Simulation summary

compound	symmetry	system	theory	calculated band gap E_g [eV]
SnZr₃O₈	P-43m	-	DFT-LDA	3.96
Cr₃Sr₂As₂O₂	I-4m2	-1% biaxial strain parallel to (001)	HSE	0.00